| Compound | Case | Functional | Remark | Change in defect formation energy at -2% biaxial strain in the (001) plane for charge state -2, with the Fermi level at the VBM [meV] | Change in defect formation energy at +1% strain under uniaxial stress along [100] for charge state -2, most favorable orientation, Fermi level at the VBM [meV] |
|---|---|---|---|---|---|
| rhombohedral lanthanum aluminum oxide | vacancy–F defect pair (VLa–FO), most stable configuration of each charge state | DFT-HSE06 | rough, as the host's stress is far from linear; it may have changed its form; not checked against measurements | -69 | -65 |